DFT results

MnFe4Co2 in Fmm2, no. 42, +1.6% biaxial strain in the (001) plane | PBEsol | density of electronic states g(E) within roughly 0.2 eV on either side of the Fermi level 1.048 states/eV per atom | spin polarization near EF -6.86 % | max. atomic spin moment ms 2.630 μ_B
MnPtP in P-62m, no. 189 | PBE | total magnetic moment per atom 1.05 μ_B/atom
matlockite-type bismuthyl bromide | rev-vdW-DF2 | mh* (harmonic average over directions) 1.065 mₑ
GeSi2O6 in C2, +3% uniaxial strain along [100], other dimensions held | PET-OMat-S (machine-learned potential) | strain energy Es 2.933 meV atom⁻¹ | σ (uniaxial, tension positive) 2.318 GPa
MnNbCl6 in P-31m, no. 162 | rev-vdW-DF2 | ΔHf -1.31 eV atom⁻¹
MgCdCl4, atomically thin sheet, -2% uniaxial strain in its plane, at right angles to a shortest lattice vector | PBEsol | resulting in-plane strain in the transverse direction 0.638 %
Sc2GaAlO6 in P-6m2, no. 187, -3.6% biaxial strain in the (0001) plane, other dimensions held | PW91 | mh* (harmonic average over directions) 1.265 mₑ | strain energy Es 44.57 meV atom⁻¹ | avg. in-plane stress (+ = tension) -19.24 GPa
Sc2AlAs3 in P-6m2, no. 187 | optB88-vdW | volume 20.6 Å^3/atom